DFT results

Calculations on a C atom (in a molecule with no bond to the surface; bonded to 3 H and C; one of 2 alike) of intact adsorbed SiH3(NEt2) on (101)-oriented α-cristobalite SiO$_2$ with a single-silanol surface concentration of 4.9 × 10¹⁴ cm⁻² (surface coverage 0.61 nm⁻²) with r²SCAN+rVV10 yield a bond length d(C-H) of 1.09 Å, a d(C–C) of 1.52 Å and a height above the topmost non-hydrogen atom of the adsorbate-free surface of 2.2 Å.

With r²SCAN+rVV10, we obtain for a C atom (in a molecule with no bond to the surface; bonded to 3 H and C; one of 4 alike) of intact adsorbed SiH2(NEt2)2 on β-Si$_3$N$_4$(0001) surface with 6.0 NH$_2$ and 6.0 NH groups per nm² (surface coverage 0.67 nm⁻²) a bond length d(C-H) of 1.09 Å, a d(C–C) of 1.52 Å and a height above the topmost non-hydrogen atom of the adsorbate-free surface of 2.8 Å.